- TiSiO4 (space group F-43m): DFT-PBE volume 21 Å³ per atom